{"compound": "NaErS2", "space_group": "R-3m", "system": "temp. 600 K", "method": "r2SCAN", "lattice thermal conductivity along the a axis within a single 100 nm grain [W/(m·K)]": 2.2, "intragrain lattice thermal conductivity along b for a grain size of 100 nm [W/(m·K)]": 2.2, "lattice thermal conductivity along the c axis within a single 100 nm grain [W/(m·K)]": 0.69}
{"compound": "Ba2PtO3", "space_group": "Immm", "method": "r2SCAN", "volume [Å^3/atom]": 17.6}
{"compound": "wurtzite-derived Zn3MoN4", "method": "r2SCAN", "remark": "signs depend on the cell's orientation", "NLO coefficient d33 [pm/V]": -25.4, "NLO coefficient d31 [pm/V]": 16.9, "NLO coefficient d32 [pm/V]": 16.4}
{"compound": "Li2CeP2", "space_group": "P-3m1", "system": "temp. 600 K", "method": "r2SCAN", "percentage ratio of third-order to harmonic forces under classical thermal sampling": 26, "four-phonon share of heat-carrying phonon scattering in per cent": 9, "percentage of κ_lat carried by phonon coherences": 3}
{"compound": "MgZrPd2Bi2", "space_group": "I-42d", "method": "r2SCAN", "rms displacement of Bi along c at 298 K [angstrom]": 0.081, "u_rms,⊥c(Bi, 298 K) [angstrom]": 0.081}
{"compound": "SrCaGaGeN", "space_group": "P2_1/m", "method": "r2SCAN", "minimum Ga–N interatomic distance [angstrom]": 1.88, "minimum Ca–N interatomic distance [angstrom]": 2.33, "minimum Ga–Ge interatomic distance [angstrom]": 2.43, "minimum Sr–N interatomic distance [angstrom]": 2.70}
{"compound": "Al4CON2", "space_group": "I-42m", "method": "r2SCAN", "ΔHf [eV/atom]": -1.50}
{"compound": "MgGaAlS4", "space_group": "I-4", "system": "electrons", "method": "r2SCAN with spin–orbit coupling", "(S²σ/τ)_max at room temperature [×10¹⁰ W/(m K² s)]": 11, "(S²σ/τ)_max at T = 600 K [×10¹⁰ W/(m K² s)]": 34, "(S²σ/τ)_max at T = 900 K [×10¹⁰ W/(m K² s)]": 58}
{"compound": "Ba2CuPO", "space_group": "P2_1/m", "system": "temp. 300 K", "method": "r2SCAN", "lattice thermal conductivity κL in the a direction [W/(m·K)]": 2.1, "lattice thermal conductivity along the b axis [W/(m·K)]": 3.2, "lattice thermal conductivity κl in the c direction [W/(m·K)]": 2.3}
{"compound": "Zr3SnO8", "space_group": "P-43m", "method": "r2SCAN", "optical permittivity ε_opt": 5.00, "ionic permittivity": 30.3, "index of refraction (n)": 2.24, "birefringence magnitude": 0.000, "reflectivity below the band gap": 0.146, "αe [Å³ per formula unit]": 18.4}
{"compound": "Mg8B5N10I", "space_group": "Imma", "method": "r2SCAN", "first moment of the normalized magnesium partial phonon density of states [cm-1]": 314, "first moment of the normalized boron partial phonon density of states [cm-1]": 778, "first moment of the normalized nitrogen partial phonon density of states [cm-1]": 588, "first moment of the normalized iodine partial phonon density of states [cm-1]": 64}
{"compound": "La2O2Te", "space_group": "I4/mmm", "system": "hole carriers", "method": "HSE06 with spin–orbit coupling", "Seebeck coefficient at 900 K and a carrier concentration of 1e+18 cm⁻³ [μV K⁻¹]": 745, "Seebeck coefficient at 900 K and a carrier concentration of 1e+19 cm⁻³ [μV K⁻¹]": 547, "Seebeck coefficient at 900 K and a carrier concentration of 1e+20 cm⁻³ [μV K⁻¹]": 353, "Seebeck coefficient at 900 K and a carrier concentration of 1e+21 cm⁻³ [μV K⁻¹]": 170}